DFT results

HfZr₂Ta₃Mn₆ (Cmmm) by r2SCAN -> mean distance from Zr to its 8 nearest neighbours 2.740 Å